Calculated properties

[r2SCAN+rVV10] antiparallel bilayer of BN with its upper layer shifted 7/12 of the cell's long diagonal from Ab Ac stacking, sites lettered from the bottom, anions in capitals, Ab Ba is at 1/3 (remark: not checked against measurements): energy relative to Ab Ba stacking = 5.20 meV per unit cell, interlayer distance between facing atomic planes = 3.344 Å